{"compound": "amorphous InGaZnO4 of low density (5.24 g/cm³)", "system": "O atom (bonded to 1 In and 2 Ga; 3.39 Å from the defect) at an O vacancy (charge +2; the missing O was bonded to 2 Ga and 1 Zn; nearest metals Zn at 2.3 Å, Ga at 2.5 Å, Ga at 2.7 Å, In at 3.3 Å and Ga at 3.8 Å)", "method": "r²SCAN", "remark": "not checked against measurements; a learned potential made the glass; includes a lasting rearrangement of the glass; without the cell's charged background, about 0.2 eV higher per unit of positive charge; with the core hole its sign may differ", "initial-state O 1s core-level binding energy shift relative to the O average in the defect-free film [eV]": -0.32, "defect-induced initial-state shift in the O 1s binding energy of the same atom [eV]": -0.52}